Simulation summary

Calculations on Nb15O37 in C2 with r2SCAN meta-GGA yield a density of 4.60 g/cm³, an energy above competing phases of 10 meV/atom, a cohesive energy of 6.75 eV/atom and a states at Fermi level of 0.14 per eV per atom.
Calculations on yttrium osmium oxide (Y2OsO6) in P4_2/mnm with r2SCAN meta-GGA yield a density of 6.35 g/cm³, an energy above competing phases of 76 meV/atom and a cohesive energy of 6.32 eV/atom.
Calculations on platinum lead telluride (Pt2PbTe) in P-6m2 with r2SCAN meta-GGA yield a density of 13.62 g/cm³, a cohesive energy of 4.38 eV/atom and a states at Fermi level of 0.479 per eV per atom.
Calculations on the Ba-Pd-Zn compound Ba2PdZn in R3m with r2SCAN+rVV10 yield a density of 5.00 g/cm³ and a cohesive energy of 3.07 eV/atom.
With r2SCAN meta-GGA, we obtain for RbNdS2 in P63mc a density of 4.10 g/cm³.
With r2SCAN meta-GGA, we obtain for Cs5AgP2 in P63/mmc a density of 4.19 g/cm³, an energy above competing phases of -7 meV/atom and a cohesive energy of 2.00 eV/atom.
With revTPSS, we obtain for titanium tantalum nitride (TiTaN2) in R-3m a density of 10.62 g/cm³ and a states at Fermi level of 0.41 per eV per atom.
Calculations on gallium titanium oxide (GaTi15O32) in C2 with r2SCAN meta-GGA yield a density of 4.39 g/cm³, an energy above competing phases of 37 meV/atom, a cohesive energy of 6.59 eV/atom and a states at Fermi level of 0.21 per eV per atom.
Calculations on F2O4SnTe in P2_1 (spin polarisation off) with r2SCAN+rVV10 yield a density of 5.95 g/cm³ and a cohesive energy of 4.01 eV/atom.
Calculations on sodium dysprosium oxide (NaDyO2) in I4_1/amd with r2SCANh yield a density of 6.73 g/cm³ and an energy above competing phases of -121 meV/atom.
Calculations on nickel molybdenum sulfide (NiMo4S8) in P6_3mc with r2SCAN meta-GGA yield a density of 5.14 g/cm³, an energy above competing phases of 31 meV/atom and a cohesive energy of 4.78 eV/atom.
With r2SCAN meta-GGA, we obtain for strontium calcium oxide (SrCa3O4) in Pm-3m a density of 3.83 g/cm³, an energy above competing phases of 45 meV/atom and a cohesive energy of 5.54 eV/atom.